[r2SCAN on HSE06 geometries] baddeleyite (ZrO2), cobalt replacing zirconium, charge 0, spin 5/2, about C1 symmetry, nucleus: Co with 6 O at 1.84 to 2.15 Å, part of the defect and with the most spin (remark: transition-metal guests' couplings missed their lab check; the orbital term is left out, and may be large; in a test radical the isotropic part was over 25% off the all-electron value): isotropic hyperfine coupling constant of ⁵⁹Co = -112 MHz, axial hyperfine interaction constant b for Co-59 (A∥ = a + 2b) = 29.1 MHz
[PBEsol on HSE06 geometries] zinc-blende Si0.5Ge0.5 (F-43m), cobalt replacing silicon, an ordered alloy, charge -1, spin 1, about Cs symmetry, nucleus: Co with 4 Ge at 2.36 to 2.41 Å, part of the defect and with the most spin (remark: transition-metal guests' couplings missed their lab check; the orbital term is left out, and may be large): isotropic hyperfine coupling constant of ⁵⁹Co = -34.3 MHz, axial hyperfine interaction constant b for Co-59 (A∥ = a + 2b) = -32.1 MHz
[DD-PBE0 on HSE06 geometries] wurtzite AlN (P63mc), Co on Al's site, charge +1, spin 5/2, about C3v symmetry, nucleus: Co with 4 N at 1.90 Å, part of the defect and with the most spin (remark: transition-metal guests' couplings missed their lab check; the orbital term is left out, and may be large): isotropic hyperfine coupling constant of ⁵⁹Co = -138 MHz, axial hyperfine interaction constant b for Co-59 (A∥ = a + 2b) = 0.83 MHz
[PBEsol on HSE06 geometries] antiferrodistortive SrTiO3, cobalt replacing titanium, charge +1, spin 1, about C1 symmetry, nucleus: Co with 6 O at 1.75 to 1.99 Å, part of the defect and with the most spin (remark: transition-metal guests' couplings missed their lab check; a lower, rearranged state exists; some of the distortion may be the host's own; the orbital term is left out, and may be large): isotropic hyperfine coupling constant of ⁵⁹Co = -87.5 MHz, axial hyperfine interaction constant b for Co-59 (A∥ = a + 2b) = 60.0 MHz
[HSE06] rutile GeO2, cobalt replacing germanium, charge -2, spin 3/2, about D2h symmetry, nucleus: Co with 6 O at 2.01 Å, part of the defect and with the most spin (remark: transition-metal guests' couplings missed their lab check; the orbital term is left out, and may be large): isotropic hyperfine coupling constant of ⁵⁹Co = -171 MHz, axial hyperfine interaction constant b for Co-59 (A∥ = a + 2b) = -32.8 MHz